DFT results

[DFT (r2SCAN)] Ra2PbCeO6 in R-3: energy above hull = 0.0 meV/atom, cohesive energy = 5.32 eV/atom, density = 8.75 g/cm³, formation energy with spin-orbit coupling = -2.620 eV/atom